DFT results

a shorted capacitor of polar (Pca21) Hf0.5Zr0.5O2 (111) between Ru(0001) electrodes, 6 cation planes thick, ordered alloy, hcp Ru strained to fit the film, abrupt single-domain model, polarization counted from cubic fluorite, polarized from bottom to top, with one added H atom just under cation plane 3 from the bottom (by its place in the cubic fluorite), one per 45 Å², neutral cell | PBEsol with a finer k-mesh on r2SCAN+rVV10 geometries (remark: not checked against measurements) | formation energy of the added H (relative to H2 at 0 K, uncorrected) 0.77 eV